DFT results

rhombohedral BaCaSbBr (R-3m) / PET-OMat-S (machine-learned potential) / VRH shear modulus G: 12.43 GPa / E_Hill: 32.25 GPa / C11: 44.62 GPa / C12: 23.88 GPa / C13: 18.69 GPa / C33: 31.98 GPa
Pt6ZnSb (Fm-3m) / PET-OMat-S (machine-learned potential) / VRH shear modulus G: 43.71 GPa / E_Hill: 122.0 GPa / C11: 223.5 GPa / C12: 179.1 GPa / C44: 68.59 GPa / Hill-averaged Poisson ratio: 0.395
trigonal NaScS2 (P-3m1) / PET-OMat-S+D3(BJ) (machine-learned potential) / VRH shear modulus G: 35.16 GPa / E_Hill: 87.44 GPa / C11: 116.8 GPa / C12: 37.85 GPa / C13: 24.55 GPa / C33: 106.2 GPa
monoclinic Cs6H4IBr (C2/m) / MACE-MPA-0 (machine-learned potential) / VRH shear modulus G: 6.43 GPa / E_Hill: 16.30 GPa / max. Γ phonon freq. (computed cell): 608.9 cm-1 / Cs3H2Br–Cs3H2I mixing energy (P-3m1 endmembers as reference): 2.128 meV per atom / Hill-averaged Poisson ratio: 0.267 / longitudinal wave speed cL in a polycrystal: 2.369 km/s
orthorhombic In6NP5 (Pmm2) / GFN1-xTB (tight binding) / VRH shear modulus G: 25.60 GPa / E_Hill: 68.08 GPa / Hill-averaged Poisson ratio: 0.329 / empirical-model Hv: 3.866 GPa / longitudinal wave speed cL in a polycrystal: 4.598 km/s / isotropic aggregate VS: 2.319 km/s
RbCa2TaO5 (Immm) / GGA-PBEsol / VRH shear modulus G: 61.76 GPa / E_Hill: 157.7 GPa / Hill-averaged Poisson ratio: 0.277 / longitudinal wave speed cL in a polycrystal: 6.073 km/s / isotropic aggregate VS: 3.373 km/s
trigonal TiSiC2 (P3m1) / PET-MAD-S 1.6 (machine-learned potential) / VRH shear modulus G: 96.81 GPa / E_Hill: 247.8 GPa / C11: 353.6 GPa / C12: 127.6 GPa / C13: 127.2 GPa / C33: 243.1 GPa
GeS2O8 (C2/m) / rVV10 / VRH shear modulus G: 11.65 GPa / E_Hill: 30.03 GPa / Hill-averaged Poisson ratio: 0.289
HfNbN2 (P-6m2), 1 + 1 superlattice / PET-OMat-S (machine-learned potential) / VRH shear modulus G: 149.5 GPa / E_Hill: 382.4 GPa / max. Γ phonon freq. (computed cell): 636.1 cm-1 / Hill-averaged Poisson ratio: 0.279 / longitudinal wave speed cL in a polycrystal: 6.644 km/s / isotropic aggregate VS: 3.680 km/s
tetragonal SrBaSi (P42/mmc) / GGA-PBEsol / VRH shear modulus G: 12.58 GPa / E_Hill: 32.37 GPa / C11: 41.80 GPa / C12: 23.14 GPa / C13: 11.77 GPa / C33: 51.08 GPa
cubic Ba2TiTaO6 (Fm-3m) / SevenNet-0 (machine-learned potential) / VRH shear modulus G: 79.65 GPa / E_Hill: 203.8 GPa / C11: 251.1 GPa / C12: 105.2 GPa / C44: 84.47 GPa / Hill-averaged Poisson ratio: 0.279
orthorhombic ZnGa2SnN4 (Pmm2) / GGA-PBEsol / VRH shear modulus G: 79.75 GPa / E_Hill: 205.5 GPa / Hill-averaged Poisson ratio: 0.288 / longitudinal wave speed cL in a polycrystal: 6.497 km/s / isotropic aggregate VS: 3.544 km/s / Debye temperature from elastic constants: 508.4 K